DFT results

[HSE06] monoclinic P21/c Hf0.5Zr0.5O2 co-doped with Ca (3.12%) and Ta (6.25%) on the cation sublattice, fully relaxed Zr15Hf14Ta2CaO64 supercell, one special quasi-random structure: mean strain-clamped static permittivity, electronic plus ionic = 18.6, lowest principal clamped static permittivity ε^S = 15.4, intermediate principal value of the clamped static dielectric tensor = 19.3, maximum principal value of the clamped static dielectric tensor (constant strain) = 21.1
[HSE06-D3(BJ)//r²SCAN+rVV10] otherwise clean GaAs(111)A with the 2×2 reconstruction, reaction AsH2C(CH3)3(g) + Cl* → AsHC(CH3)3* + HCl(g) (exchange with a surface group; the molecule's H atom bonds to the surface group's Cl atom, and the rest of the molecule stays on the surface) at a surface Ga atom, adjacent As-H group, surface supercell of 1.66 nm² (remark: not checked against measurements): pre-reaction adsorption energy, negative when bound = -1.22 eV, ΔE_rxn from the separated reactants to the separated products = 0.67 eV, pre-desorption reaction energy, from separated reactants to adsorbed products = 0.39 eV, desorption energy E_des (gaseous product) = 0.28 eV
[r²SCAN+rVV10//rev-vdW-DF2] reaction SiH2Cl2* → SiHCl2* + H* on Ni-terminated δ-Ni2Si(100) (axes b < a < c) precovered with 2.9 CH2CHCH2 per nm², slab cell with a surface area of 1.05 nm² (remark: not checked against measurements; the layer rearranges into a higher form than its reference, and a lower one may exist): ΔrE for separately adsorbed species = 0.01 eV
[rev-vdW-DF2] the reaction CH3CH2OH* → CH2CH2OH* + H* on Mo(110) precovered with 1.8 CH2CHCHCH2 per nm², 1.12 nm² cell (remark: the layer has a lower arrangement that the search missed): r(C···H) of the scissile bond in the transition structure = 1.48 Å, rigid-slab imaginary frequency at the first-order saddle point, given as a positive number = 1139 cm⁻¹, total net Bader charge of the adsorbed species in the TS geometry = -0.44 e, zero-point energy correction to the forward activation energy = -0.18 eV
[HSE06-D3//r²SCAN+rVV10] N2 adsorbed on hydroxylated wurtzite ZnO(0001), with 5.6 bridging OH per nm², coverage 0.92 per nm², intact (remark: not checked against measurements; the slab has an unscreened polarization field): energy of adsorption, negative when adsorption is favorable = -0.16 eV
[PBEsol] La_Ti in the TiN(001)/a-HfO2/TiN(001) stack, 0.7 Å from the outermost electrode layer at interface 1, site with 5 N + 1 O nearest neighbours, areal density 8.6×10¹³ cm⁻² (remark: one site in one model): qB(La), the net Bader charge = 1.81 e
[HSE06-D3(BJ)//r²SCAN+rVV10 with a ωB97M-V cluster correction] diamond(111) with every top-layer C capped by a single F, etch step (*C)3CF + F(g) → (*C)2CF2 + *C• (F• breaking the C-C back bond), 0.88 nm² slab cell (remark: not checked against measurements; its electronic state is in doubt): ΔE from the separated reactants to the product = 4.87 eV
[r2SCAN] amorphous In-Ga-Zn oxide (In:Ga:Zn = 1:4:1), Ga atom (with a share of the trapped electrons; neighbours O at 1.89, 1.90 and 1.93 Å; nearest metal In at 2.76 Å; 2.39 Å from the defect) at interstitial H (charge -1; as a hydroxyl; nearest metals Ga at 2.4 Å, Zn at 2.4 Å, Ga at 2.5 Å, Ga at 2.5 Å and In at 2.8 Å) (remark: not checked against measurements; a learned potential made the glass; metals trap two of the electrons, and in HSE06 such forms are almost never as stable as charge +1; without the cell's charged background, about 0.2 eV higher per unit of positive charge; with the core hole its sign may differ): initial-state gallium 1s core-electron binding energy minus its mean value in the film without defects = 0.17 eV, Ga 1s binding energy shift without final-state effects, relative to the same atom in the absence of the defect = 0.31 eV
[r2SCAN] amorphous phase of In-Ga-Zn-O with 1:3:6 cation stoichiometry, O atom (bonded to 4 Zn; 3.81 Å from the defect) at an O vacancy (charge 0; the missing O was bonded to 1 Ga and 3 Zn; nearest metals Zn at 1.5 Å, Ga at 2.2 Å, Zn at 2.4 Å, Zn at 2.6 Å and Ga at 3.1 Å) (remark: such values missed their lab check; a learned potential made the glass; it may ionize in a larger cell): ¹⁷O QCC (C_Q) = 2.12 MHz, quadrupolar asymmetry = 0.35
[DD-PBE0 on HSE06 geometries] HfZrO4 in Pc, F on O's site next to Sc on Hf's site, polar orthorhombic phase, Hf and Zr in alternate (001) planes, charge +1, spin 1/2, on the O site with 2 Hf and 1 Zr at a mean 2.11 Å, about C1 symmetry, nucleus: O with 2 Zr at 2.03 to 2.27 Å and 1 Hf at 2.12 Å, 2.56 Å from the atom with the most spin (remark: a lower, rearranged state exists): isotropic ¹⁷O hyperfine constant A_iso = -14.0 MHz, ¹⁷O anisotropic hfi parameter (A∥ − a)/2 = -18.2 MHz, electric quadrupole interaction constant eQV_zz/h of O-17 = 2.09 MHz, atomic spin population (Voronoi partitioning) = 0.107 electrons
[HSE06] zincblende SiGe in F-43m, B(Ge)–F(i) pair, an ordered alloy, charge -1, spin 1/2, about Cs symmetry, nucleus: Ge with 1 F at 2.24 Å and 3 Si at 2.35 to 2.36 Å, with the most spin (remark: this charge is never the stable one; probably depends on the cell's size): atomic spin population (Voronoi partitioning) = 0.318 electrons, s contribution to the site's PAW-sphere spin magnetisation = 0.021 electrons, l = 1 component of the spin population in the atom's PAW sphere = 0.146 electrons, Nd↑ − Nd↓ in the atom's PAW sphere = 0.005 electrons
[HSE06] alpha-quartz SiO2 in P3221, Al on Si's site next to interstitial F, net spin 0 μB at charge 0 and 1 μB at charge -1 (remark: the same atoms are lower as another defect; a lower electronic state was found; the carrier changes its orbital on the way; one vibration describes it poorly; such barriers missed their lab check, and real ones can be far lower): Marcus barrier for electron capture in charge state 0 = 0.16 eV, classical hole-capture energy barrier from the crossing of the configuration-coordinate curves, initial charge -1 = 0.10 eV, Eb (Marcus), hole capture, q = -1 = 0.13 eV